| formula | space group | case | functional | remark | result |
|---|---|---|---|---|---|
| amorphous InGaZnO4 | - | Zn atom (bonded to 5 O; 3.04 Å from the defect) at an O vacancy holding one H (charge +1; as H on metal; the missing O was bonded to 2 In and 1 Zn; nearest metals In at 2.1 Å, In at 2.1 Å, Zn at 2.3 Å, Ga at 2.9 Å and Zn at 3.1 Å) | DFT-r2SCAN | such values missed their lab check; a learned potential made the glass; the structure isn't a minimum in HSE06 | quadrupole coupling C_Q of ⁶⁷Zn 21.8 MHz; field-gradient asymmetry η 0.18 |
| methylated a-SiO2 representing SiOCH, with surface densities of 2.8 nm⁻² for Si-CH3 and 1.4 nm⁻² for OH | - | reaction O-H* + Ru(PhEt)(Et-chd) → O-Ru(PhEt)(Et-chd·H)* (Ru(PhEt)(Et-chd) = (1-ethyl-1,4-cyclohexadiene)(ethylbenzene)ruthenium), slab cell with a surface area of 1.45 nm² | HSE06-D3(BJ)//r2SCAN+rVV10 | not checked against measurements; one patch of a glass that a learned potential made; the slab may have a lower form | reaction energy (from the separated reactants to the adsorbed products) -0.52 eV |
| Ru | P63/mmc | Os solute atom at an Ru lattice site near the I2 SF on (0001) | RPBE on r2SCAN geometries | not checked against measurements | segregation energy (on the site nearest the fault plane, negative if bound) 0.022 eV; segregation energy (on the lowest site near the fault, negative if bound) -0.008 eV |
| amorphous HfO2 with 6.7 OH/nm² | - | reaction HfCp2Me2 → Hf(C5H5)2Me* + Me* (HfCp2Me2 = bis(cyclopentadienyl)dimethylhafnium), 10 Pa gas pressure, 1.19 nm² cell | transition-state theory on HSE06-D3(BJ)//r2SCAN+rVV10 | r2SCAN+rVV10 missed its lab check on sticking probabilities; a lower path may exist; one patch of a glass that a learned potential made; the product can fall back, so it assumes a further step that takes 1 s; with estimated vibrations | log10 of the net rate per site in s⁻¹, ignoring competing reactions (150 °C) -5.2; log10 of the net rate per site in s⁻¹, ignoring competing reactions (250 °C) -4.3; log10 of the net rate per site in s⁻¹, ignoring competing reactions (350 °C) -6.0; log10 of the net rate per site in s⁻¹, ignoring competing reactions (450 °C) -7.3 |